1. Zr4AgGa (I422), -2.4% uniaxial strain along [100], other dimensions held: GGA-PBEsol lowest optical phonon frequency at Γ (imaginary shown as negative) 96.05 cm⁻¹